First-principles data

- Sn2PbSi5 [P-42m]: LDA calculated direct band gap 0.178 eV